Computed values

transition-state theory on optB88-vdW//r2SCAN+rVV10 run on unpassivated a-HfO2 slab without adsorbates, tetrakis(dimethylamido)hafnium adsorbed on a full inhibitor layer of aniline (bound by aniline → C6H6N* + H*; 1.7 per nm²), 1.19 nm² of surface per supercell (remark: not checked against measurements; one patch of a glass that a learned potential made; with estimated vibrations) finished: Arrhenius activation energy of molecular desorption (250 °C) = 1.75 eV, log10 of the rate constant of molecular desorption in s⁻¹ (150 °C) = 2.2, log10 of the rate constant of molecular desorption in s⁻¹ (250 °C) = 6.1, log10 of the rate constant of molecular desorption in s⁻¹ (350 °C) = 8.8
transition-state theory on rev-vdW-DF2//r2SCAN+rVV10 run on clean tungsten (110) surface, tetrakis(dimethylamido)hafnium adsorbed on a full inhibitor layer of (dimethylamino)dimethyl(3,3,3-trifluoropropyl)silane (bound by SiMe2(C2H4CF3)(NMe2) → SiC6H13NF3* + CH3*; 1.3 per nm²), 1.48 nm² of surface per supercell (remark: not checked against measurements; the inhibitors move aside, over an unknown barrier; with estimated vibrations) finished: Arrhenius activation energy of molecular desorption (250 °C) = 0.85 eV, log10 of the rate constant of molecular desorption in s⁻¹ (150 °C) = 9.0, log10 of the rate constant of molecular desorption in s⁻¹ (250 °C) = 10.9, log10 of the rate constant of molecular desorption in s⁻¹ (350 °C) = 12.2
transition-state theory on r2SCAN+rVV10 run on bare TiN(100), bis(ethylcyclopentadienyl)ruthenium adsorbed on a full inhibitor layer of 2,2,6,6-tetramethyl-3,5-heptanedione (enol) (bound by Hthd → C11H19O2* + ½ H2; 1.7 per nm²), less one molecule per cell,, 1.78 nm² cell (remark: not checked against measurements; with estimated vibrations) finished: Arrhenius activation energy of molecular desorption (250 °C) = 1.28 eV, log10 of the prefactor of molecular desorption in s⁻¹ (250 °C) = 18.2, log10 of the rate constant of molecular desorption in s⁻¹ (150 °C) = 2.9, log10 of the rate constant of molecular desorption in s⁻¹ (250 °C) = 5.9, log10 of the rate constant of molecular desorption in s⁻¹ (350 °C) = 7.9
transition-state theory on r2SCAN+rVV10 run on clean ruthenium (0001) surface, tricarbonyl(trimethylenemethane)ruthenium adsorbed on a full inhibitor layer of diethyl disulfide (bound by Et2S2 → 2 C2H5S*; 2.5 per nm²), less one molecule per cell,, 1.57 nm² of surface per supercell (remark: not checked against measurements; with estimated vibrations) finished: Arrhenius activation energy of molecular desorption (250 °C) = 1.58 eV, log10 of the prefactor of molecular desorption in s⁻¹ (250 °C) = 18.2, log10 of the rate constant of molecular desorption in s⁻¹ (150 °C) = -0.6, log10 of the rate constant of molecular desorption in s⁻¹ (250 °C) = 3.0, log10 of the rate constant of molecular desorption in s⁻¹ (350 °C) = 5.4
transition-state theory on optB88-vdW//r2SCAN+rVV10 run on a-SiO2 (4.1 OH/nm²), HfCl4 adsorbed on a full inhibitor layer of phenylphosphonic acid (bound by PhPO3H2 + OH* → PC6H6O3* + H2O; 3.4 per nm²), less one molecule per cell,, 1.45 nm² of surface per supercell (remark: not checked against measurements; one patch of a glass that a learned potential made; the slab has a lower form; with estimated vibrations) finished: Arrhenius activation energy of molecular desorption (250 °C) = 1.96 eV, log10 of the rate constant of molecular desorption in s⁻¹ (150 °C) = -5.4, log10 of the rate constant of molecular desorption in s⁻¹ (250 °C) = -0.9, log10 of the rate constant of molecular desorption in s⁻¹ (350 °C) = 2.1
transition-state theory on r2SCAN+rVV10 run on Si0.5Ge0.5(100) surface with each dimer's Si bearing OH and its Ge bearing H, on alternate sides of the dimer row, MoO2Cl2 adsorbed on a full inhibitor layer of (dimethylamino)trimethylsilane (bound by SiMe3(NMe2) + H* → SiC3H9* + C2H7N; 3.3 per nm²), less one molecule per cell,, 1.22 nm² of surface per supercell (remark: not checked against measurements; one random arrangement of the alloy; with estimated vibrations) finished: Arrhenius activation energy of molecular desorption (400 °C) = 0.83 eV, log10 of the prefactor of molecular desorption in s⁻¹ (400 °C) = 17.9, log10 of the rate constant of molecular desorption in s⁻¹ (250 °C) = 9.9, log10 of the rate constant of molecular desorption in s⁻¹ (400 °C) = 11.7, log10 of the rate constant of molecular desorption in s⁻¹ (550 °C) = 12.8
transition-state theory on optB88-vdW//r2SCAN+rVV10 run on bare c-TaN(100) (distorted), butanal adsorbed, 1.54 nm² of surface per supercell (remark: not checked against measurements; a bond of the adsorbed molecule is much longer than in the gas; its electronic state is in doubt; the ideal slab's distortion is peculiar to this cell) finished: Arrhenius activation energy of molecular desorption (250 °C) = 2.54 eV, log10 of the rate constant of molecular desorption in s⁻¹ (150 °C) = -10.9, log10 of the rate constant of molecular desorption in s⁻¹ (250 °C) = -5.1, log10 of the rate constant of molecular desorption in s⁻¹ (350 °C) = -1.2, log10 of the rate constant of molecular desorption in s⁻¹ (450 °C) = 1.7
transition-state theory on r2SCAN+rVV10 run on clean copper (111) surface, bis(ethylcyclopentadienyl)ruthenium adsorbed on a full inhibitor layer of 1,2,4-triazole (bound by triazole → C2H2N3* + ½ H2; 5.4 per nm²), 1.48 nm² of surface per supercell (remark: not checked against measurements; with estimated vibrations) finished: Arrhenius activation energy of molecular desorption (250 °C) = 0.65 eV, log10 of the prefactor of molecular desorption in s⁻¹ (250 °C) = 18.2, log10 of the rate constant of molecular desorption in s⁻¹ (150 °C) = 10.5, log10 of the rate constant of molecular desorption in s⁻¹ (250 °C) = 12.0, log10 of the rate constant of molecular desorption in s⁻¹ (350 °C) = 13.0
transition-state theory on rev-vdW-DF2//r2SCAN+rVV10 run on clean rhodium (111) surface, tetrakis(dimethylamido)hafnium adsorbed on a full inhibitor layer of aniline (bound by aniline → C6H6N* + ½ H2; 3.0 per nm²), less one molecule per cell,, 0.99 nm² of surface per supercell (remark: not checked against measurements; its electronic state is in doubt; r2SCAN+rVV10's magnetism here may be an artefact; with estimated vibrations) finished: Arrhenius activation energy of molecular desorption (250 °C) = 1.20 eV, log10 of the rate constant of molecular desorption in s⁻¹ (150 °C) = 9.4, log10 of the rate constant of molecular desorption in s⁻¹ (250 °C) = 12.2
transition-state theory on rev-vdW-DF2//r2SCAN+rVV10 run on 2×1-reconstructed Ge(100) with both atoms of each dimer terminated by one H apiece, RuO4 adsorbed, 1.28 nm² of surface per supercell (remark: not checked against measurements; an electron probably moves on adsorption) finished: Arrhenius activation energy of molecular desorption (250 °C) = 0.40 eV, log10 of the rate constant of molecular desorption in s⁻¹ (150 °C) = 10.4, log10 of the rate constant of molecular desorption in s⁻¹ (250 °C) = 11.4, log10 of the rate constant of molecular desorption in s⁻¹ (350 °C) = 12.0, log10 of the rate constant of molecular desorption in s⁻¹ (450 °C) = 12.4
transition-state theory on HSE06-D3(BJ)//r2SCAN+rVV10 run on a-Al2O3 (7.2 OH/nm²), MoO2Cl2 adsorbed on a full inhibitor layer of pinacolborane (bound by HBpin + H* → BC6H12O2* + H2; 2.7 per nm²), 1.11 nm² of surface per supercell (remark: not checked against measurements; one patch of a glass that a learned potential made; the slab has a lower form; with estimated vibrations) finished: Arrhenius activation energy of molecular desorption (400 °C) = 0.57 eV, log10 of the rate constant of molecular desorption in s⁻¹ (250 °C) = 10.9, log10 of the rate constant of molecular desorption in s⁻¹ (400 °C) = 12.2, log10 of the rate constant of molecular desorption in s⁻¹ (550 °C) = 12.9
transition-state theory on optB88-vdW//r2SCAN+rVV10 run on disordered RuO2 layer on Ru(0001), with 3.8 OH per nm² (a model of ruthenium's native oxide), MoO2Br2 adsorbed, 1.57 nm² cell (remark: not checked against measurements; includes a change of the surface's moments; its electronic state is in doubt; one patch of a glass that a learned potential made; the adsorbed molecule has a nearly broken bond) finished: Arrhenius activation energy of molecular desorption (250 °C) = 1.87 eV, log10 of the rate constant of molecular desorption in s⁻¹ (150 °C) = -3.6, log10 of the rate constant of molecular desorption in s⁻¹ (250 °C) = 0.7, log10 of the rate constant of molecular desorption in s⁻¹ (350 °C) = 3.6, log10 of the rate constant of molecular desorption in s⁻¹ (450 °C) = 5.6
transition-state theory on rev-vdW-DF2//r2SCAN+rVV10 run on hydroxylated wurtzite ZnO(0001), with 5.6 bridging OH per nm², bis(ethylcyclopentadienyl)ruthenium adsorbed on a full inhibitor layer of (dimethylamino)trimethylsilane (bound by SiMe3(NMe2) + H* → SiC3H9* + C2H7N; 2.8 per nm²), less one molecule per cell,, 1.44 nm² cell (remark: not checked against measurements; the polar slab has an unscreened field; with estimated vibrations) finished: Arrhenius activation energy of molecular desorption (250 °C) = 0.73 eV, log10 of the rate constant of molecular desorption in s⁻¹ (150 °C) = 9.5, log10 of the rate constant of molecular desorption in s⁻¹ (250 °C) = 11.2, log10 of the rate constant of molecular desorption in s⁻¹ (350 °C) = 12.3
transition-state theory on optB88-vdW//r2SCAN+rVV10 run on amorphous Si3N4 with surface densities of 4.3 NH2 and 4.3 NH per nm², tricarbonyl(trimethylenemethane)ruthenium adsorbed on a full inhibitor layer of pinacolborane (bound by HBpin + H* → BC6H12O2* + H2; 1.7 per nm²), less one molecule per cell,, 1.16 nm² of surface per supercell (remark: not checked against measurements; one patch of a glass that a learned potential made; the slab has a lower form; with estimated vibrations) finished: Arrhenius activation energy of molecular desorption (250 °C) = 0.86 eV, log10 of the rate constant of molecular desorption in s⁻¹ (150 °C) = 7.3, log10 of the rate constant of molecular desorption in s⁻¹ (250 °C) = 9.3, log10 of the rate constant of molecular desorption in s⁻¹ (350 °C) = 10.6
transition-state theory on optB88-vdW//r2SCAN+rVV10 run on amorphous WO3 with 4.1 OH per nm² (a model of tungsten's native oxide), MoCl5 adsorbed on a full inhibitor layer of ethanol (bound by EtOH + OH* → C2H5O* + H2O; 3.4 per nm²), 1.46 nm² cell (remark: not checked against measurements; one patch of a glass that a learned potential made; with estimated vibrations) finished: Arrhenius activation energy of molecular desorption (400 °C) = 1.04 eV, log10 of the rate constant of molecular desorption in s⁻¹ (250 °C) = 7.2, log10 of the rate constant of molecular desorption in s⁻¹ (400 °C) = 9.5, log10 of the rate constant of molecular desorption in s⁻¹ (550 °C) = 10.9
transition-state theory on optB88-vdW//r2SCAN+rVV10 run on clean C54-TiSi2(001) surface, tetrakis(dimethylamido)hafnium adsorbed on a full inhibitor layer of ethanol (bound by EtOH → C2H5O* + H*; 5.1 per nm²), less one molecule per cell,, 1.57 nm² of surface per supercell (remark: not checked against measurements; the slab has a lower form; with estimated vibrations) finished: Arrhenius activation energy of molecular desorption (250 °C) = 0.93 eV, log10 of the rate constant of molecular desorption in s⁻¹ (150 °C) = 7.9, log10 of the rate constant of molecular desorption in s⁻¹ (250 °C) = 10.1, log10 of the rate constant of molecular desorption in s⁻¹ (350 °C) = 11.5